First-principles data

Task: estimate the HSE06 hybrid DFT result for K2TlAlO4 (I-4).
Answer: calculated band gap Eg 3.34 eV

Q: What does HSE06 hybrid DFT give for Sr2MgSe3 (Pnma)?
A: The calculated band gap Eg is 3.10 eV.

Q: What does r2SCAN+rVV10 give for SnGeSe2 (P21/m)?
A: The calculated band gap Eg is 0.00 eV.

Q: What does HSE06 hybrid DFT give for Y5Co2O12 (P1)?
A: The calculated band gap Eg is 1.79 eV.

Q: What does HSE06 hybrid DFT give for CsCeCdSe3 (Cmcm)?
A: The calculated band gap Eg is 3.11 eV.
When CsCeCdSe3 (Cmcm) is measured, the band gap is 2.4 eV (orthorhombic).

Q: What does GW (G0W0@r2SCAN) give for Mg2HgZn2Se5 (I-4m2)?
A: The calculated band gap Eg is 2.23 eV.

Task: estimate the HSE06 hybrid DFT result for Zn2TiON2 (Cmc21).
Answer: calculated band gap Eg 3.37 eV

Q: What does HSE06 hybrid DFT give for MgZr(PO4)2·4H2O (P-1)?
A: The calculated band gap Eg is 6.34 eV.